First-principles data

Task: estimate the r2SCAN result for GaGeO3 (No. 162).
Answer: static dielectric constant 9.1

Task: estimate the r2SCAN+D3(BJ) result for FH2K3 (No. 71) (at 1.5 GPa).
Answer: static dielectric constant 5.6

Q: What does r2SCAN give for Mg2Zn3S5 (I-4m2)?
A: The static dielectric constant is 7.6.

Task: estimate the PBEsol result for BeZnTe2 (P-4m2) (-0.8% uniaxial strain along [110]).
Answer: static dielectric constant 10.0

Task: estimate the PBEsol result for HfO3Sr (No. 63).
Answer: static dielectric constant 24.6
Measurements on HfO3Sr (Pnma) find a static permittivity of 19 (approximate value).

Task: estimate the PBEsol result for Cl6In2NaY (No. 146) (on the lattice of NaScIn2Cl6).
Answer: static dielectric constant 15.2

Task: estimate the PBEsol result for SSeSr4Te2 (No. 65).
Answer: static dielectric constant 14.9

Q: What does PBEsol give for BiPO4 (Cmcm) (at 8 GPa) (remark: doubtful: two programs disagree under PBEsol)?
A: The static dielectric constant is 21.1.

Task: estimate the PBEsol result for MgSTe2Zn2 (No. 44) (remark: doubtful).
Answer: static dielectric constant 10.1

Task: estimate the PBEsol result for O6PbSnTi2 (No. 38) (+2.4% biaxial strain in the (001) plane) (remark: doubtful).
Answer: static dielectric constant 70.7

Q: What does PBEsol give for AuLaO3 (No. 40)?
A: The static dielectric constant is 14.1.

Q: What does r2SCAN give for Br2CdClCs (No. 11)?
A: The static dielectric constant is 7.8.

Task: estimate the r2SCAN result for LuGaAl2O6 (R3m).
Answer: static dielectric constant 15.2

Q: What does PBEsol give for Cd2Mg2S2Te3Zn (No. 8) (remark: doubtful)?
A: The static dielectric constant is 10.1.

Task: estimate the r2SCAN+D3(BJ)-ATM result for NaLiTiTeO6 (R3).
Answer: static dielectric constant 12.3

Q: What does r2SCAN give for Ag2Cs2S3SeZr (No. 1)?
A: The static dielectric constant is 8.5.